Q: What does r²SCAN+rVV10 give for a C atom (in C2H5Ga; bonded to 3 H and C) of reacted GaEt3 (split into C2H5Ga (on Ir and O), C2H5 (on O) and C2H5 (on Ir)) on Ir(111)-(2×2) with 0.25 ML of O in fcc sites (coverage 0.98 per nm²) (remark: other products may be lower)?
A: The smallest bonded C–H distance is 1.09 Å, the length of the longest carbon–hydrogen bond is 1.10 Å, the d(C–C) is 1.53 Å and the height relative to the topmost heavy atom of the surface before adsorption is 2.4 Å.

Q: What does r²SCAN+rVV10 give for a C atom (in C4H9O; bonded to 2 H and 2 C; one of 2 alike) of reacted butanal (turned into C4H9O (with H from the slab, on Ru)) on H/Ru(0001) (1 ML, fcc hollow) (coverage 0.99 per nm²) (remark: other products may be lower)?
A: The smallest bonded C–H distance is 1.09 Å, the length of the longest carbon–hydrogen bond is 1.10 Å, the minimum C–C bond length is 1.52 Å, the longest C-C bond distance is 1.53 Å and the height relative to the topmost heavy atom of the surface before adsorption is 3.8 Å.

Q: What does r²SCAN+rVV10 give for a C atom (bonded to 3 H and C) of intact adsorbed acetylacetone (enol) on clean Mo(110) surface (coverage 0.89 per nm²)?
A: The smallest bonded C–H distance is 1.09 Å, the length of the longest carbon–hydrogen bond is 1.13 Å, the d(C–C) is 1.50 Å and the height relative to the topmost heavy atom of the surface before adsorption is 2.7 Å.

Task: estimate the r²SCAN+rVV10 result for a C atom (bonded to 3 H and C) of intact adsorbed MeCHO on amorphous SiO₂ after drying, with 1.4 free OH/nm² and exposed, strained Si centers (coverage 0.69 per nm²) (remark: one small patch, and a learned potential made the glass; the surface is metastable, as it has a lower form; at best metastable, as a reacted form is lower).
Answer: smallest bonded C–H distance 1.09 Å, length of the longest carbon–hydrogen bond 1.10 Å, d(C–C) 1.46 Å and height relative to the topmost heavy atom of the surface before adsorption 0.5 Å

Task: estimate the r²SCAN+rVV10 result for a C atom (in C4H13N2Si; bonded to 3 H and N; one of 4 alike) of the adsorbed product of the step N-H* + SiH(NMe2)3 → N-SiH(NMe2)2* + HNMe2 on β-Si₃N₄(0001) (6.0 NH₂/nm², 6.0 NH/nm²) (coverage 0.67 per nm²) (remark: the product may have lower forms).
Answer: smallest bonded C–H distance 1.09 Å, length of the longest carbon–hydrogen bond 1.10 Å, d_C-N 1.45 Å and height relative to the topmost heavy atom of the surface before adsorption 4.1 Å

Task: estimate the r²SCAN+rVV10 result for a C atom (bonded to 3 H and C; one of 3 alike) of intact adsorbed InEt3 on hydroxylated α-Al2O3(0001), with 15.3 bridging OH per nm² (coverage 0.73 per nm²).
Answer: smallest bonded C–H distance 1.09 Å, length of the longest carbon–hydrogen bond 1.10 Å, d(C–C) 1.53 Å and height relative to the topmost heavy atom of the surface before adsorption 3.1 Å

Task: estimate the r²SCAN+rVV10 result for a C atom (bonded to 2 H and 2 C; one of 2 alike) of intact adsorbed (benzene)(1,3-cyclohexadiene)ruthenium on bare TiN(100) (coverage 0.86 per nm²) (remark: partly dissociated, with a bond stretched by over 18%).
Answer: smallest bonded C–H distance 1.09 Å, length of the longest carbon–hydrogen bond 1.10 Å, minimum C–C bond length 1.51 Å, longest C-C bond distance 1.54 Å and height relative to the topmost heavy atom of the surface before adsorption 4.7 Å

Q: What does r²SCAN+rVV10 give for a C atom (in C2H6N; bonded to 3 H and N; one of 2 alike) of the adsorbed product of the step SiMe3(NMe2) → SiMe3* + NMe2* on clean wurtzite ZnO(10-10) (coverage 0.75 per nm²) (remark: the product may have lower forms)?
A: The smallest bonded C–H distance is 1.09 Å, the length of the longest carbon–hydrogen bond is 1.10 Å, the d_C-N is 1.47 Å and the height relative to the topmost heavy atom of the surface before adsorption is 2.3 Å.

Task: estimate the r²SCAN+rVV10 result for a C atom (in C2H6N; bonded to 3 H and N; one of 2 alike) of reacted Ta(NMe2)5 (split into C8H24N4Ta (on W) and C2H6N (on W)) on clean W(110) surface (coverage 0.88 per nm²) (remark: other products may be lower).
Answer: smallest bonded C–H distance 1.09 Å, length of the longest carbon–hydrogen bond 1.11 Å, d_C-N 1.47 Å and height relative to the topmost heavy atom of the surface before adsorption 2.6 Å

Task: estimate the r²SCAN+rVV10 result for a C atom (in C7H9Ru; bonded to 2 H and 2 C) of the adsorbed product of the step O-H* + Ru(EtCp)(dmpd) → O-Ru(EtCp)* + Hdmpd (dmpd = 2,4-dimethylpentadienyl) on HfO₂(-111) (monoclinic, hydroxylated, 2.3 terminal OH nm⁻² + 2.3 bridging OH nm⁻²) (coverage 0.76 per nm²) (remark: the product may have lower forms).
Answer: smallest bonded C–H distance 1.09 Å, length of the longest carbon–hydrogen bond 1.10 Å, minimum C–C bond length 1.50 Å, longest C-C bond distance 1.52 Å and height relative to the topmost heavy atom of the surface before adsorption 2.5 Å

Task: estimate the r²SCAN+rVV10 result for a C atom (bonded to 3 H and C; one of 6 alike) of gaseous bis(tert-butyl)tellurium (Te(tBu)2) (isolated molecule).
Answer: smallest bonded C–H distance 1.09 Å, length of the longest carbon–hydrogen bond 1.10 Å and d(C–C) 1.53 Å

Task: estimate the r²SCAN+rVV10 result for a C atom (in C6H15InN; bonded to 3 H and N; one of 2 alike) of reacted (3-dimethylaminopropyl)dimethylindium (split into C6H15InN (on Cu) and CH3 (on Cu)) on clean Cu(111) surface (coverage 1.14 per nm²) (remark: other products may be lower).
Answer: smallest bonded C–H distance 1.09 Å, length of the longest carbon–hydrogen bond 1.10 Å, d_C-N 1.47 Å and height relative to the topmost heavy atom of the surface before adsorption 3.0 Å

Task: estimate the r²SCAN+rVV10 result for a C atom (in C8H10O2Ru; bonded to 3 H and C; one of 2 alike) of the adsorbed product of the step Ru(dmbd)(CO)3 → Ru(dmbd)(CO)2* + CO* (dmbd = 2,3-dimethylbutadiene) on clean Co(0001) surface (coverage 1.19 per nm²) (remark: the product may have lower forms).
Answer: smallest bonded C–H distance 1.09 Å, length of the longest carbon–hydrogen bond 1.10 Å, d(C–C) 1.50 Å and height relative to the topmost heavy atom of the surface before adsorption 3.6 Å

Task: estimate the r²SCAN+rVV10 result for a C atom (bonded to 3 H and B, and to Rh of the surface; one of 3 alike) of intact adsorbed BMe3 on clean Rh(111) surface (coverage 1.01 per nm²).
Answer: smallest bonded C–H distance 1.09 Å, length of the longest carbon–hydrogen bond 1.16 Å, d_C-B 1.61 Å, distance from adsorbate C to the bonded surface Rh atom 2.36 Å and height relative to the topmost heavy atom of the surface before adsorption 2.4 Å

Task: estimate the r²SCAN+rVV10 result for a C atom (in CH3; bonded to 3 H, and to Al and 2 Ru of the surface; one of 2 alike) of reacted InMe3 (split into CH3In (on Al and Ru) and 2 × CH3 (on Al and Ru)) on bare RuAl(110) surface (coverage 1.00 per nm²) (remark: other products may be lower).
Answer: smallest bonded C–H distance 1.10 Å, length of the longest carbon–hydrogen bond 1.13 Å, distance from adsorbate C to the bonded surface Al atom 2.25 Å, shortest C–Ru bond length to the surface 2.27 Å, longest C–Ru(surf) bond length 2.31 Å and height relative to the topmost heavy atom of the surface before adsorption 1.7 Å